crystal, space group, system, method, result
Zn₁₁MgY, "P1, triclinic", close pair, r2SCAN meta-GGA, shortest Mg···Mg pair distance d_min 2.803 Å
(0 0 1)-oriented CaLiAs surface, "P4/nmm, tetragonal", 13.7 Å film, HSE06 hybrid DFT, theoretical Eg^dir 1.485 eV
γ-molybdenum monocarbide, "P6̄m2, hexagonal", "Sb_{Mo} center, 1 in 18", MACE-MPA-0 (machine-learned potential), substitution energy 4.98 eV
Hg₂Cu₃NaGe₂S₈, "C2, monoclinic", -, HSE06 hybrid DFT, mean bond length at the Na site for 4-fold coordination 2.597 Å; mean bond length at the Cu site for 4-fold coordination 2.344 Å